Computed values

ordered Sc0.25In0.25Al0.5N in C2/m
functional: DFT-PBEsol
m_e*: 0.57 m₀

Na2AlGaS4 in I-42m
functional: DFT-PBEsol
m_e*: 0.25 m₀

Li2CdSiS2Te2 in Fmm2
functional: TASK
m_e*: 0.32 m₀

LiMg2GaS4 in I-42m
functional: DFT-PBEsol
m_e*: 0.29 m₀